Simulation summary

crystal, symmetry, system, functional, computed band gap [eV], expt.
chalcopyrite InCuSe₂, I4̄2d, "+2.4% uniaxial strain along [110], other dimensions held", AM05, 0.00, "unstrained InCuSe2 (tetragonal, I-42d): band gap = 1.01 eV (direct)"
PtHfS₂Te₂, Pm, +2% biaxial strain in the (001) plane, r2SCAN+rVV10, 0.15, -
GeSi₂P₄, P2₁/m, "+2.4% biaxial strain in the (100) plane, other dimensions held", PBE, 0.00, -
AgY₂O₄, I4/mmm, -, PBE+U, 0.00, -